Relaxed structures from a DFT study of Al on Zn's site near the interface of amorphous Al2O3 on amorphous InGaZn4O7

They can include metastable forms and reference structures, such as a clean host or a free molecule. Learned potentials proposed many of the starting structures, and made any amorphous part.

A periodic cell (Al53Ga11In11O155Zn43, charge +1), relaxed in HSE06:
273
Lattice="11 0 0 0 11 0 0 0 25.5228" pbc="T T T"
Al 3.729 1.471 0.101
O 5.652 4.05 0.141
O 8.428 7.594 0.129
O 2.252 0.519 0.217
Al 10.73 4.368 0.242
Zn 2.129 7.109 0.408
Zn 5.075 8.624 0.385
Ga 6.714 0.48 0.505
In 7.375 5.666 0.526
O 7.037 9.704 0.575
O 3.191 8.933 0.793
Zn 10.177 7.186 0.912
Zn 8.687 2.283 1.37
O 3.007 5.709 1.361
O 6.015 7.152 1.434
O 10.584 1.392 1.557
O 4.096 1.941 1.75
O 7.825 4.001 2.047
O 10.953 4.329 2.019
O 6.982 1.354 2.108
O 0.863 7.526 2.094
In 7.746 8.388 2.089
In 5.8 3.192 2.319
Zn 4.452 6.509 2.406
Zn 1.404 5.61 2.548
O 8.967 6.628 2.503
Zn 2.387 8.883 2.668
Zn 10.789 10.841 2.756
O 9.55 9.356 2.871
Ga 3.111 0.938 3.021
O 1.732 10.665 3.04
Zn 0.404 2.703 3.089
O 4.882 4.855 3.309
In 9.015 4.813 3.623
Zn 10.503 7.726 3.645
O 3.809 7.894 3.64
O 6.972 9.526 3.606
O 4.458 0.005 3.824
O 2.227 2.413 3.765
Zn 6.358 0.624 3.851
O 5.631 2.522 4.369
O 1.989 5.418 4.421
Zn 5.316 8.915 4.455
Ga 8.665 9.981 4.527
O 10.264 3.332 4.6
In 3.458 3.822 4.649
O 10.297 0.146 4.719
Zn 5.761 5.703 4.851
O 0.951 8.343 4.881
O 10.02 6.198 5.05
Zn 2.624 7.27 5.1
O 7.61 5.024 5.22
O 7.707 0.361 5.349
Zn 0.981 10.288 5.297
O 6.365 7.348 5.578
O 9.015 8.527 5.598
Zn 4.285 0.448 5.719
In 0.427 4.763 5.732
Zn 9.447 1.503 5.917
Ga 8.143 6.833 5.9
O 4.667 4.608 6.086
O 2.441 0.203 6.208
In 6.486 3.201 6.187
O 5.106 9.723 6.198
In 10.75 7.868 6.64
O 1.855 3.552 6.666
O 3.27 7.711 6.856
Zn 6.653 10.783 6.915
O 5.404 1.434 7.017
Zn 1.564 1.631 7.066
O 8.224 2.435 7.123
Zn 5.366 8.131 7.263
O 0.61 6.106 7.43
O 0.725 9.488 7.414
Zn 2.797 9.568 7.451
O 10.727 1.456 7.573
O 8.812 6.964 7.698
Zn 4.713 5.09 7.979
O 6.293 4.027 8.178
Zn 2.367 6.762 8.249
O 6.785 9.601 8.438
Zn 9.73 2.842 8.543
Ga 1.997 3.822 8.532
O 5.626 6.73 8.547
Zn 4.265 1.167 8.58
Zn 0.056 10.82 8.645
Zn 7.02 2.352 8.803
O 2.586 2.107 8.896
Zn 7.321 5.613 8.877
O 3.861 10.285 8.925
Zn 10.287 5.699 8.973
O 3.146 5.104 9.12
In 8.363 8.508 9.18
O 8.815 4.463 9.329
O 0.421 3.981 9.426
O 9.529 10.133 9.698
O 2.346 7.753 9.842
O 5.709 1.393 9.935
O 8.582 2.039 10.071
Zn 5.721 10.224 10.09
O 1.194 10.961 10.244
O 10.454 7.13 10.262
O 7.556 7.069 10.417
Zn 5.543 7.264 10.41
In 2.867 9.607 10.699
Ga 8.585 0.373 10.831
In 2.158 1.684 10.987
Ga 8.439 3.669 11.109
Ga 1.094 7.268 11.064
O 4.778 8.832 11.244
O 6.619 3.89 11.342
Zn 3.481 5.093 11.254
Ga 5.419 2.462 11.396
Zn 0.425 4.386 11.397
Zn 10.81 9.988 11.411
O 7.207 10.359 11.354
O 3.717 3.17 11.495
Zn 8.997 6.951 11.747
O 3.487 0.306 11.83
O 9.614 4.924 11.839
O 1.714 5.771 12.041
O 4.955 6.136 11.954
O 1.21 8.814 12.046
O 9.809 0.434 12.177
O 0.745 2.648 12.17
O 9.416 8.655 12.651
Zn 6.478 5.286 12.781
O 8.461 2.626 12.884
Zn 4.738 7.844 12.992
Zn 7.757 9.585 13.036
O 5.638 1.625 13.131
Ga 10.195 1.981 13.143
Al 4.125 0.53 13.43
O 8.004 6.234 13.611
Zn 0.031 8.587 13.696
Zn 9.668 5.274 13.795
O 3.007 7.536 13.882
Al 2.001 6.076 14.034
Ga 7.118 2.418 14.116
Zn 4.311 3.259 14.088
O 6.35 8.327 14.114
Zn 1.575 2.677 14.163
O 2.722 4.432 14.228
O 0.213 6.668 14.217
O 3.203 1.662 14.3
O 6.187 4.064 14.342
O 0.2 1.239 14.436
O 10.518 3.717 14.398
O 4.23 9.981 14.352
O 7.215 10.643 14.618
O 1.241 9.626 14.865
Al 7.575 7.308 14.975
Al 2.857 8.913 14.959
Al 5.797 9.76 15.26
Al 0.366 0 15.583
O 7.794 1.893 15.773
O 9.053 7.815 15.843
Al 8.122 0.186 15.994
O 4.336 5.699 16.005
O 1.799 6.013 15.975
Al 0.16 6.715 16.042
O 9.707 10.421 15.977
Al 10.745 3.776 16.114
Al 2.945 4.456 16.138
Al 5.885 4.78 16.061
O 4.588 3.26 16.166
O 6.81 6.377 16.234
O 1.481 3.267 16.261
O 5.322 0.167 16.564
O 10.088 5.417 16.585
O 3.173 8.385 16.601
O 6.377 8.909 16.712
O 7.385 4.162 16.992
Al 9.722 8.96 16.977
O 0.891 0.554 17.086
Al 4.838 1.795 17.106
O 0.318 8.181 17.076
O 9.835 2.884 17.262
Al 3.506 6.506 17.4
Al 1.604 2.018 17.535
Al 7.95 2.537 17.53
Al 8.536 5.376 17.543
O 7.721 0.036 17.741
Al 6.404 7.459 17.798
Al 1.905 8.624 17.84
O 3.278 1.558 17.932
O 3.039 4.75 17.92
Al 6.071 10.25 17.98
O 6.157 2.352 18.212
O 5.016 6.543 18.433
O 7.775 6.615 18.567
O 2.431 7.19 18.649
O 9.457 9.446 18.67
O 2.239 10.023 18.814
O 1.076 2.97 18.928
O 8.778 1.91 19.111
Al 10.178 3.089 19.107
O 9.165 4.6 19.115
O 5.924 8.826 19.08
Al 8.919 0.147 19.242
Al 3.33 0.342 19.205
O 5.084 0.144 19.321
Al 2.467 4.205 19.456
Al 5.733 3.139 19.71
O 3.934 3.19 20.079
O 6.436 4.733 20.081
O 1.126 5.303 20.118
Al 5.154 5.957 20.088
O 0.713 8.402 20.077
Al 9.993 8.542 20.069
Al 8.175 5.661 20.152
O 10.693 0.237 20.263
Al 2.01 6.981 20.354
Al 1.216 10.119 20.384
O 9.283 7.059 20.486
Al 4.972 8.69 20.573
O 7.746 10.806 20.577
O 2.452 0.457 20.734
O 3.529 5.659 20.681
Al 6.09 0.369 20.852
O 10.528 3.017 20.962
O 3.241 8.412 21.013
O 5.871 2.095 21.13
O 5.765 7.201 21.203
Al 0.57 4.339 21.445
Al 10.75 1.406 21.65
O 9.57 9.229 21.673
O 5.265 10.026 21.674
Al 4.213 2.681 21.806
O 2.19 3.736 22.05
O 8.389 5.577 22.032
O 1.766 6.714 22.194
Al 9.007 7.339 22.212
O 1.072 9.957 22.27
Al 8.387 10.457 22.252
Al 2.393 0.304 22.504
O 9.261 1.099 22.545
Al 3.249 5.421 22.522
O 3.954 1.197 22.749
O 4.677 4.14 22.776
Al 2.826 8.184 22.784
O 1.101 1.544 22.939
O 7.575 8.017 22.937
O 6.842 0.334 22.998
O 10.779 4.798 22.984
Al 5.893 7.305 23.051
O 4.103 6.948 23.223
O 7.541 3.378 23.333
Al 8.957 4.565 23.305
O 10.385 7.538 23.343
Al 10.656 9.377 23.361
Al 5.085 10.622 23.4
Al 7.906 1.665 23.522
O 3.259 9.949 23.561
Al 0.739 6.37 23.677
Al 1.74 3.217 23.757
Al 6.04 4.246 23.881
O 8.963 9.915 23.928
O 2.241 5.101 24.077
O 6.496 5.916 24.074
O 5.736 8.904 24.115
O 1.733 8.078 24.304
Al 7.691 8.854 24.546
O 3.146 2.828 24.764
O 0.393 10.323 24.848
O 5.101 0.483 25.096
O 0.447 2.877 25.054
O 9.082 4.608 25.101
Al 2.158 9.774 25.053
O 8.049 1.486 25.243
O 0.323 5.999 25.425
Al 0.531 1.061 25.497
Zn 3.634 4.53 25.513

A periodic cell (Al53Ga11In11O155Zn43, net moment 1 μB), relaxed in HSE06:
273
Lattice="11 0 0 0 11 0 0 0 25.5228" pbc="T T T"
Zn 3.63 4.513 -0.001
Al 3.721 1.464 0.1
O 5.63 4.035 0.127
O 8.428 7.602 0.116
O 2.245 0.51 0.199
Al 10.725 4.353 0.242
Zn 2.118 7.103 0.416
Zn 5.072 8.615 0.393
Ga 6.701 0.477 0.508
In 7.381 5.663 0.555
O 7.035 9.702 0.574
O 3.183 8.93 0.786
Zn 10.167 7.168 0.911
Zn 8.68 2.266 1.381
O 3.006 5.702 1.357
O 6.004 7.157 1.433
O 10.571 1.358 1.532
O 4.085 1.933 1.746
O 7.799 3.986 2.037
O 10.962 4.308 2.011
O 6.971 1.343 2.106
O 0.862 7.513 2.085
In 7.744 8.383 2.097
In 5.783 3.184 2.338
Zn 4.451 6.497 2.415
O 8.927 6.585 2.456
Zn 1.407 5.585 2.554
Zn 2.393 8.877 2.67
Zn 10.776 10.833 2.753
O 9.558 9.319 2.903
Ga 3.111 0.939 3.034
O 1.731 10.656 3.047
Zn 0.389 2.693 3.107
O 4.867 4.847 3.326
In 8.986 4.795 3.624
Zn 10.535 7.705 3.635
O 3.813 7.895 3.641
O 6.989 9.527 3.62
O 2.215 2.403 3.776
O 4.466 10.995 3.817
Zn 6.375 0.619 3.857
O 5.632 2.504 4.385
O 1.971 5.43 4.436
Zn 5.314 8.93 4.454
O 10.241 3.325 4.617
Ga 8.681 9.977 4.557
O 10.309 0.148 4.715
In 3.432 3.826 4.691
Zn 5.76 5.71 4.854
O 0.968 8.362 4.876
O 9.988 6.245 5.031
Zn 2.632 7.265 5.105
O 7.603 5.017 5.235
Zn 1.028 10.319 5.241
O 7.72 0.373 5.354
O 6.376 7.358 5.572
Zn 4.313 0.484 5.709
In 0.4 4.776 5.744
O 8.996 8.579 5.713
Zn 9.459 1.538 5.895
Ga 8.156 6.84 5.908
O 4.678 4.618 6.101
O 2.465 0.224 6.198
In 6.497 3.216 6.191
O 5.107 9.739 6.204
In 10.779 7.913 6.632
O 1.874 3.569 6.668
O 3.284 7.716 6.86
Zn 6.668 10.79 6.916
O 5.423 1.445 7.036
Zn 1.565 1.647 7.043
O 8.23 2.437 7.135
Zn 5.368 8.127 7.246
O 0.608 6.14 7.432
O 0.77 9.499 7.443
Zn 2.828 9.588 7.43
O 10.737 1.464 7.575
O 8.774 6.916 7.725
Zn 4.723 5.099 7.989
O 6.301 4.034 8.199
Zn 2.371 6.777 8.253
Zn 9.728 2.854 8.529
Ga 2.007 3.83 8.533
O 6.792 9.626 8.453
Zn 4.267 1.175 8.578
O 5.63 6.745 8.552
Zn 0.064 10.832 8.642
Zn 7.019 2.343 8.797
Zn 7.341 5.627 8.85
O 2.595 2.118 8.915
O 3.869 10.293 8.933
Zn 10.291 5.708 8.96
O 3.154 5.11 9.137
In 8.364 8.506 9.151
O 8.825 4.466 9.346
O 0.435 3.995 9.434
O 9.535 10.126 9.705
O 5.707 1.399 9.945
O 2.377 7.739 9.869
O 8.588 2.038 10.075
Zn 5.729 10.233 10.094
O 10.473 7.121 10.276
O 1.197 10.965 10.255
O 7.563 7.089 10.426
Zn 5.553 7.276 10.411
In 2.872 9.613 10.694
Ga 8.591 0.371 10.828
In 2.162 1.692 10.989
Ga 8.446 3.674 11.102
Ga 1.109 7.263 11.075
Zn 3.489 5.101 11.238
O 4.784 8.842 11.254
Ga 5.427 2.464 11.403
O 6.628 3.886 11.364
Zn 0.427 4.392 11.395
Zn 10.814 9.98 11.4
O 7.2 10.388 11.377
O 3.729 3.179 11.543
Zn 9.008 6.955 11.737
O 3.483 0.31 11.842
O 9.617 4.926 11.852
O 4.96 6.141 11.957
O 1.722 5.769 12.063
O 1.213 8.814 12.055
O 9.813 0.424 12.181
O 0.747 2.651 12.178
O 9.415 8.648 12.668
Zn 6.486 5.293 12.779
O 8.47 2.626 12.897
Zn 4.737 7.847 12.988
Zn 7.76 9.586 13.036
O 5.638 1.626 13.147
Ga 10.199 1.972 13.137
Al 4.121 0.535 13.438
O 8.005 6.233 13.624
Zn 0.036 8.589 13.698
Zn 9.671 5.279 13.798
O 3.012 7.537 13.892
Al 2.007 6.075 14.032
Ga 7.121 2.423 14.118
Zn 4.306 3.264 14.059
O 6.345 8.326 14.121
Zn 1.572 2.684 14.163
O 2.723 4.434 14.242
O 0.224 6.673 14.236
O 3.199 1.664 14.314
O 6.187 4.067 14.344
O 0.194 1.249 14.449
O 10.533 3.733 14.408
O 4.229 9.986 14.361
O 7.218 10.636 14.627
O 1.244 9.633 14.871
Al 7.57 7.31 14.979
Al 2.859 8.917 14.962
Al 5.797 9.758 15.262
Al 0.368 0.005 15.588
O 7.794 1.891 15.779
O 9.036 7.823 15.856
Al 8.124 0.185 15.997
O 4.341 5.697 16.01
O 1.816 6.015 15.994
O 9.711 10.425 15.983
Al 10.751 3.782 16.121
Al 2.958 4.445 16.143
Al 5.887 4.777 16.057
Al 0.179 6.711 16.055
O 4.588 3.259 16.162
O 6.811 6.376 16.242
O 1.484 3.268 16.271
O 5.321 0.167 16.568
O 10.095 5.425 16.599
O 3.172 8.388 16.605
O 6.362 8.906 16.718
O 7.389 4.163 16.99
Al 9.721 8.961 16.978
O 0.89 0.558 17.094
Al 4.837 1.796 17.102
O 0.318 8.184 17.077
O 9.838 2.887 17.263
Al 3.496 6.501 17.396
Al 1.607 2.021 17.542
Al 7.952 2.542 17.528
Al 8.531 5.384 17.542
O 7.721 0.026 17.742
Al 6.397 7.458 17.801
Al 1.905 8.623 17.843
O 3.28 1.556 17.932
O 3.047 4.741 17.928
Al 6.068 10.249 17.984
O 6.158 2.352 18.207
O 5.007 6.548 18.436
O 7.767 6.615 18.574
O 2.423 7.184 18.646
O 9.457 9.443 18.671
O 2.242 10.022 18.813
O 1.077 2.969 18.935
O 8.776 1.908 19.106
Al 10.176 3.09 19.108
O 9.158 4.599 19.114
O 5.925 8.824 19.086
Al 8.917 0.145 19.242
Al 3.334 0.341 19.207
O 5.087 0.145 19.328
Al 2.472 4.208 19.47
Al 5.732 3.132 19.707
O 3.936 3.177 20.082
O 6.431 4.727 20.073
O 1.116 5.305 20.111
Al 5.148 5.949 20.086
O 0.711 8.404 20.069
Al 9.992 8.537 20.068
Al 8.169 5.659 20.154
O 10.688 0.241 20.256
Al 2.004 6.978 20.352
Al 1.211 10.123 20.379
O 9.288 7.052 20.484
Al 4.971 8.678 20.575
O 7.745 10.801 20.573
O 2.449 0.454 20.729
O 3.522 5.644 20.672
Al 6.092 0.361 20.867
O 10.519 3.018 20.958
O 3.239 8.399 21.008
O 5.88 2.092 21.128
O 5.762 7.188 21.201
Al 0.559 4.343 21.44
Al 10.745 1.407 21.647
O 9.567 9.227 21.666
O 5.26 10.013 21.674
Al 4.226 2.672 21.807
O 2.178 3.739 22.039
O 8.377 5.578 22.027
O 1.763 6.707 22.189
Al 9.002 7.337 22.21
Al 8.385 10.454 22.25
O 1.064 9.957 22.259
Al 2.389 0.299 22.499
O 9.254 1.099 22.538
Al 3.243 5.409 22.521
O 3.956 1.185 22.735
O 4.676 4.136 22.767
Al 2.827 8.172 22.783
O 1.099 1.541 22.921
O 7.57 8.023 22.928
O 6.833 0.333 22.98
O 10.765 4.805 22.972
Al 5.893 7.295 23.055
O 4.103 6.936 23.214
O 7.532 3.377 23.323
Al 8.943 4.568 23.307
O 10.384 7.537 23.334
Al 10.653 9.373 23.357
Al 5.078 10.607 23.402
Al 7.897 1.665 23.52
O 3.252 9.939 23.55
Al 0.734 6.364 23.676
Al 1.735 3.212 23.75
Al 6.034 4.247 23.889
O 8.958 9.915 23.92
O 2.235 5.091 24.07
O 6.503 5.914 24.076
O 5.729 8.898 24.114
O 1.732 8.065 24.297
Al 7.688 8.853 24.547
O 3.142 2.815 24.748
O 0.39 10.311 24.832
O 0.44 2.866 25.038
Al 2.153 9.764 25.048
O 5.091 0.474 25.087
O 9.08 4.601 25.095
O 8.03 1.482 25.237
O 0.316 5.987 25.416
Al 0.522 1.049 25.495

A periodic cell (Al52Ga11In11O155Zn44), relaxed in r2SCAN:
273
Lattice="11 0 0 0 11 0 0 0 25.5228" pbc="T T T"
Zn 3.597 4.449 0.022
Al 3.699 1.413 0.11
O 8.442 7.627 0.139
O 5.616 4.024 0.155
O 2.344 0.349 0.288
Al 10.687 4.415 0.302
Zn 2.181 7.012 0.393
Zn 5.096 8.61 0.396
Ga 6.704 0.491 0.519
In 7.383 5.683 0.557
O 7.033 9.712 0.594
O 3.219 8.809 0.812
Zn 10.207 7.277 0.882
Zn 8.658 2.289 1.441
O 2.991 5.626 1.417
O 6.016 7.149 1.464
O 4.056 1.965 1.749
O 10.435 1.521 1.797
O 6.931 1.365 2.129
O 7.779 4.019 2.07
O 10.871 4.402 2.103
O 0.865 7.539 2.106
In 7.746 8.405 2.12
In 5.751 3.202 2.319
Zn 4.434 6.507 2.407
O 8.97 6.657 2.508
Zn 1.376 5.62 2.581
Zn 2.373 8.881 2.646
Zn 10.731 10.892 2.78
O 9.545 9.365 2.94
Ga 3.062 0.937 2.986
Zn 0.35 2.707 3.133
O 1.683 10.645 3.099
O 4.873 4.87 3.338
In 9.02 4.829 3.615
Zn 10.523 7.726 3.631
O 3.796 7.894 3.645
O 6.958 9.539 3.648
Zn 6.33 0.6 3.839
O 2.182 2.401 3.784
O 4.419 10.98 3.786
O 5.529 2.499 4.398
O 1.97 5.433 4.449
Zn 5.269 8.943 4.448
Ga 8.666 10.005 4.589
O 10.236 3.344 4.686
In 3.443 3.806 4.675
O 10.301 0.151 4.793
Zn 5.745 5.748 4.849
O 0.956 8.359 4.89
O 9.985 6.261 5.075
Zn 2.624 7.261 5.103
O 7.591 5.022 5.221
Zn 1.059 10.326 5.192
O 7.679 0.415 5.343
O 6.377 7.372 5.591
Zn 4.317 0.529 5.67
O 8.971 8.603 5.747
In 0.404 4.791 5.765
Zn 9.468 1.567 5.901
Ga 8.157 6.842 5.921
O 4.664 4.645 6.099
O 2.476 0.233 6.186
In 6.488 3.234 6.17
O 5.068 9.757 6.2
O 1.874 3.56 6.66
In 10.774 7.936 6.651
O 3.3 7.709 6.847
Zn 6.656 10.793 6.904
O 5.422 1.453 7.031
Zn 1.559 1.632 7.036
O 8.237 2.463 7.124
Zn 5.392 8.154 7.257
O 0.621 6.144 7.444
Zn 2.864 9.591 7.398
O 0.81 9.494 7.478
O 10.74 1.484 7.59
O 8.786 6.907 7.738
Zn 4.713 5.108 7.981
O 6.292 4.037 8.193
Zn 2.387 6.784 8.242
O 6.778 9.594 8.414
Zn 9.736 2.868 8.534
Ga 2.012 3.825 8.524
O 5.623 6.748 8.546
Zn 4.266 1.174 8.566
Zn 0.082 10.844 8.637
Zn 7.02 2.34 8.772
O 2.597 2.109 8.895
Zn 7.326 5.626 8.861
O 3.883 10.29 8.923
Zn 10.279 5.718 8.951
O 3.152 5.111 9.134
In 8.372 8.508 9.18
O 8.822 4.471 9.331
O 0.429 3.997 9.414
O 9.545 10.148 9.685
O 5.717 1.392 9.925
O 2.386 7.721 9.867
O 8.584 2.043 10.057
Zn 5.715 10.221 10.064
O 10.444 7.154 10.246
O 1.19 10.973 10.258
O 7.546 7.067 10.431
Zn 5.536 7.274 10.402
In 2.867 9.608 10.688
Ga 8.582 0.376 10.813
In 2.166 1.7 10.984
Ga 8.441 3.679 11.093
Ga 1.087 7.268 11.054
Zn 3.478 5.111 11.223
O 6.618 3.91 11.325
O 4.786 8.84 11.252
O 7.209 10.334 11.32
Ga 5.43 2.474 11.376
Zn 0.427 4.396 11.373
Zn 10.808 9.998 11.411
O 3.727 3.189 11.521
Zn 8.996 6.948 11.744
O 3.503 0.312 11.815
O 9.622 4.938 11.83
O 4.948 6.139 11.947
O 1.71 5.771 12.039
O 1.205 8.816 12.041
O 9.788 0.43 12.186
O 0.739 2.663 12.164
O 9.409 8.654 12.643
Zn 6.482 5.303 12.758
O 8.457 2.642 12.863
Zn 4.743 7.843 12.985
Zn 7.749 9.583 13.016
O 5.65 1.623 13.113
Ga 10.19 1.992 13.134
Al 4.137 0.529 13.416
O 8.01 6.232 13.599
Zn 0.021 8.59 13.686
Zn 9.67 5.273 13.783
O 3.011 7.529 13.867
Zn 4.311 3.272 14.03
Al 1.999 6.071 14.01
Ga 7.117 2.428 14.099
Zn 1.583 2.675 14.146
O 6.352 8.325 14.102
O 2.719 4.425 14.211
O 0.21 6.668 14.202
O 3.21 1.661 14.291
O 6.188 4.077 14.318
O 4.236 9.978 14.336
O 0.213 1.237 14.412
O 10.508 3.712 14.389
O 7.214 10.645 14.594
O 1.246 9.619 14.839
Al 2.865 8.91 14.942
Al 7.582 7.308 14.963
Al 5.8 9.761 15.252
Al 0.371 10.992 15.558
O 7.802 1.899 15.75
O 9.066 7.807 15.828
O 9.711 10.414 15.948
Al 8.133 0.191 15.967
Al 5.89 4.78 16.043
O 4.338 5.698 15.989
O 1.801 6.005 15.961
Al 0.162 6.714 16.032
O 4.588 3.256 16.133
Al 10.745 3.765 16.108
Al 2.951 4.443 16.124
O 1.483 3.253 16.245
O 6.814 6.38 16.223
O 5.324 0.162 16.55
O 10.095 5.41 16.581
O 3.184 8.389 16.588
O 6.402 8.914 16.701
O 7.39 4.158 16.978
Al 9.728 8.959 16.965
O 0.891 0.536 17.069
Al 4.832 1.794 17.08
O 0.329 8.185 17.061
O 9.839 2.861 17.251
Al 3.512 6.496 17.392
Al 1.606 2.001 17.524
Al 7.948 2.527 17.524
Al 8.539 5.374 17.538
O 7.735 0.055 17.719
Al 6.412 7.463 17.792
Al 1.915 8.629 17.836
O 3.282 1.548 17.917
O 3.049 4.732 17.911
Al 6.084 10.26 17.979
O 6.15 2.346 18.191
O 5.024 6.538 18.42
O 7.782 6.617 18.563
O 2.436 7.183 18.633
O 9.454 9.439 18.658
O 2.251 10.028 18.809
O 1.079 2.952 18.916
O 8.768 1.919 19.118
Al 10.183 3.085 19.11
O 9.168 4.594 19.101
O 5.935 8.824 19.067
Al 8.935 0.154 19.242
Al 3.343 0.349 19.216
O 5.099 0.147 19.327
Al 2.477 4.194 19.46
Al 5.73 3.116 19.703
O 3.926 3.146 20.081
O 6.44 4.711 20.058
O 1.122 5.296 20.091
Al 5.163 5.94 20.078
O 0.719 8.403 20.059
Al 9.995 8.524 20.056
O 10.689 0.251 20.245
Al 8.178 5.647 20.155
Al 2.012 6.969 20.343
Al 1.212 10.126 20.382
O 9.319 7.024 20.478
Al 4.989 8.672 20.567
O 7.752 10.799 20.562
O 2.458 0.45 20.742
O 3.538 5.62 20.658
Al 6.104 0.358 20.877
O 10.531 3.03 20.956
O 3.257 8.383 20.995
O 5.887 2.088 21.131
O 5.797 7.181 21.182
Al 0.563 4.364 21.448
Al 10.755 1.419 21.654
O 9.559 9.212 21.652
O 5.282 9.997 21.675
Al 4.225 2.65 21.818
O 8.363 5.571 22.027
O 2.173 3.752 22.068
O 1.78 6.683 22.172
Al 9.022 7.329 22.205
Al 8.4 10.461 22.24
O 1.05 9.964 22.26
Al 2.38 0.287 22.524
O 9.257 1.105 22.53
Al 3.252 5.383 22.526
O 3.967 1.158 22.743
O 4.685 4.112 22.779
Al 2.866 8.143 22.778
O 1.1 1.55 22.919
O 7.591 7.998 22.946
O 6.843 0.336 22.983
O 10.761 4.841 22.969
Al 5.919 7.278 23.049
O 4.14 6.909 23.186
Al 8.949 4.58 23.321
O 10.398 7.532 23.338
O 7.544 3.373 23.353
Al 10.662 9.359 23.386
Al 5.08 10.603 23.405
Al 7.918 1.659 23.546
O 3.264 9.9 23.549
Al 0.762 6.377 23.69
Al 1.689 3.205 23.791
Al 6.033 4.229 23.91
O 8.958 9.928 23.915
O 2.264 5.103 24.101
O 6.5 5.901 24.096
O 5.75 8.889 24.122
O 1.809 7.971 24.29
Al 7.696 8.865 24.548
O 3.113 2.765 24.753
O 0.411 10.078 24.892
O 5.113 0.479 25.088
O 0.403 3.008 25.061
O 9.055 4.671 25.118
Al 2.172 9.691 25.082
O 8.047 1.493 25.273
O 0.324 6.024 25.448
Zn 0.441 1.022 25.5
